Simulation summary

zinc-blende gallium(III) arsenide (space group F-43m), Be_Ga-V_As complex, charge +2, atom: Be with 3 As at 2.21 Å, part of the defect by r2SCAN ΔSCF (remark: such values missed their lab check, which had only other elements; one k-point can split like atoms by about 0.3 eV; functionals differ on Be's initial-state shifts) => initial-state part of the Be 1s shift (relative to Be on Ga's site at charge -1) 0.94 eV, final-state (screening) part of the Be 1s shift (relative to Be on Ga's site at charge -1) 0.19 eV
cubic boron arsenide, Be_B-H_i complex, charge 0, atom: Be with 1 H at 1.40 Å and 4 As at 2.10 to 2.44 Å, part of the defect by r2SCAN ΔSCF (remark: such values missed their lab check, which had only other elements; one k-point can split like atoms by about 0.3 eV; functionals differ on Be's initial-state shifts) => initial-state part of the Be 1s shift (relative to Be on B's site at charge -1) 1.20 eV, final-state (screening) part of the Be 1s shift (relative to Be on B's site at charge -1) 0.06 eV
BN (space group F-43m), Be on B's site next to C on B's site, charge 0, atom: Be with 4 N at 1.64 to 1.68 Å, part of the defect by r2SCAN ΔSCF (remark: such values missed their lab check, which had only other elements; functionals differ on Be's initial-state shifts) => initial-state part of the Be 1s shift (relative to Be on B's site at charge -1) 0.79 eV, final-state (screening) part of the Be 1s shift (relative to Be on B's site at charge -1) 0.01 eV